First-principles data

With r²SCAN+rVV10, we obtain for adsorbed MoF6 on 4H-SiC(0001):OH with every surface Si site bearing one OH (coverage 1.02 × 10¹⁴ cm⁻², molecular state) (remark: the gap nearly closes, so it's sensitive to the cell and method; an idealized termination) a shortest hydrogen bond (O-H···F, from the surface's H to the acceptor) of 2.16 Å and a largest change in Mo-F bond length on adsorption of 0.013 Å.

With r²SCAN+rVV10, we obtain for (3-aminopropyl)triethoxysilane adsorbed on α-cristobalite SiO2(101) with 2.4 OSiMe3 and 2.4 OH per nm² (coverage 0.61 per nm², intact) (remark: one of several forms of this termination) a shortest hydrogen bond (O-H···N, from the surface's H to the acceptor) of 1.52 Å.

With r²SCAN+rVV10, we obtain for octafluorocyclobutane adsorbed on amorphous Al2O3 with 7.2 OH per nm² (coverage 0.90 × 10¹⁴ cm⁻², molecular state) (remark: one small patch, and a learned potential made the glass; the surface is metastable, as it has a lower form; a bond of the surface opens) a shortest hydrogen bond (O-H···F, from the surface's H to the acceptor) of 2.02 Å, a largest change in C-F bond length on adsorption of 0.015 Å and a largest change in C-C bond length on adsorption of 0.011 Å.

With r²SCAN+rVV10, we obtain for Si(nPr)Cl3 adsorbed on Si(100)-(2×1), with one OH and one H on each dimer, and every OH on the same side of the row (coverage 0.85 × 10¹⁴ cm⁻², molecular state) a shortest hydrogen bond (O-H···Cl, from the surface's H to the acceptor) of 2.57 Å and a largest change in Si-Cl bond length on adsorption of 0.011 Å.

With r²SCAN+rVV10, we obtain for aniline adsorbed on amorphous Si3N4 with 4.3 NH2 and 4.3 NH per nm² (coverage 0.86 × 10¹⁴ cm⁻², molecular state) (remark: one small patch, and a learned potential made the glass; the surface is metastable, as it has a lower form) a shortest hydrogen bond (N-H···N, from the adsorbate's H to the acceptor) of 2.06 Å and a largest change in N-H bond length on adsorption of 0.015 Å.

Calculations on EtOH adsorbed on TiN(111), with a full layer of NH in the places of the next N (coverage 1.08 × 10¹⁴ cm⁻², molecular state) with r²SCAN+rVV10 (remark: an idealized termination) yield a shortest hydrogen bond (O-H···N, from the adsorbate's H to the acceptor) of 2.25 Å, a largest change in O-H bond length on adsorption of 0.011 Å and a largest change in C-C bond length on adsorption of 0.010 Å.

Calculations on pyridine adsorbed on hydroxylated rutile SnO2(110), with 4.7 terminal OH and 4.7 bridging OH per nm² (coverage 0.78 × 10¹⁴ cm⁻², molecular state) with r²SCAN+rVV10 yield a shortest hydrogen bond (O-H···N, from the surface's H to the acceptor) of 1.73 Å.

Calculations on NH3 on GaN(10-10) with every surface Ga bonded to one F and every surface N bonded to one H (coverage 1.01 × 10¹⁴ cm⁻², molecular state) with r²SCAN+rVV10 yield a shortest hydrogen bond (N-H···N, from the surface's H to the acceptor) of 1.86 Å and a largest change in N-H bond length on adsorption of 0.003 Å.

Calculations on HCl adsorbed on Ge(100)-(2×1) with one SH and one H per dimer, all SH on the same side of the row (coverage 0.78 × 10¹⁴ cm⁻², molecular state) with r²SCAN+rVV10 yield a shortest hydrogen bond (Cl-H···S, from the adsorbate's H to the acceptor) of 2.11 Å and a largest change in Cl-H bond length on adsorption of 0.055 Å.

Calculations on hexafluoroacetylacetone (enol) adsorbed on hydroxylated anatase TiO2(001), with 4.7 terminal OH per nm² (coverage 0.78 × 10¹⁴ cm⁻², molecular state) with r²SCAN+rVV10 (remark: the real surface's reconstruction is left out) yield a shortest hydrogen bond (O-H···O, from the surface's H to the acceptor) of 1.81 Å and a largest change in O-H bond length on adsorption of -0.019 Å.

Calculations on HexSH adsorbed on amorphous Si2N2O with 1.7 NH2, 3.4 OH and 3.4 NH per nm² (coverage 0.85 × 10¹⁴ cm⁻², molecular state) with r²SCAN+rVV10 (remark: one small patch, and a learned potential made the glass; the surface is metastable, as it has a lower form) yield a shortest hydrogen bond (S-H···O, from the adsorbate's H to the acceptor) of 1.92 Å, a largest change in S-C bond length on adsorption of 0.015 Å and a largest change in S-H bond length on adsorption of 0.010 Å.